Calculations on cubic ordered Si0.5Sn0.125Ge0.375 [Pm-3m] with DFT (r2SCAN) yield a bulk modulus of 84 GPa. With DFT (PBE), we obtain for the (11-20) surface of AgSbTe2 [R-3m] (8.6 Å film) an electronic density of states near the Fermi level (within about 0.2 eV) of 0.174 states/eV per atom. With DFT (PBE), we obtain for orthorhombic Si2CGe [Pmn21] a length of lattice vector a of 3.341 Å, a unit-cell parameter b of 6.399 Å and a c-axis lattice parameter of 5.622 Å. Calculations on the point defect As_Te in rhombohedral ordered HgS0.5Te0.5 [R3m] (substitution level 1/7) with DFT (r2SCAN) yield an energy of substitution of 0.80 eV. Calculations on N substituting for O in HgO [P3221] (under -0.75% of biaxial strain in the (0001) plane, 1 in 12) with PBE+D3(BJ) yield a calculated maximum gap around the Fermi energy of 0.470 eV and a calculated HOMO-LUMO energy gap ΔE_HL of 0.470 eV. Measurements on undoped HgO (Pnma) find a band gap of 2.2 eV. Calculations on the point defect V_S⁰ (next to 3 Nb) in hexagonal ordered Ta0.5Nb0.5S2 [P63/mmc] (36-atom cell, μ_i = μ_i(pure element)) with PET-OMAD-S (machine-learned potential) (remark: doubtful: it includes the strain energy of another functional's geometry) yield a defect formation energy of 2.10 eV. With DFT (LDA), we obtain for monoclinic ordered In0.5Ga0.5Sb [Cm] (remark: doubtful: it includes the strain energy of another functional's geometry) a formation enthalpy of 0.01 eV/atom. Calculations on a nanosheet of Bi2Te3-type In2Te3 (1L nanosheet) with PBE+D3(BJ) yield a formation enthalpy of -0.15 eV/atom.